Calculated properties

DFT (PBEsol) gives GaO₃Sc (space group Pcca) a theoretical lowest direct band-gap energy E_dir of 3.612 eV.
DFT (r2SCAN) predicts that Cd₃SSe₂ (space group I4̄m2) has a lowest optical-branch frequency at the BZ center (negative for an imaginary mode) of 40.66 cm⁻¹, a κ_l,avg (300 K) of 7.850 W/(m·K), a phonon thermal conductivity κ_ph in the plane normal to c at room temperature of 8.455 W/(m·K) and a lattice thermal conductivity (κ_xx + κ_yy + κ_zz)/3 at room temperature with one isotope per element of 8.099 W/(m·K).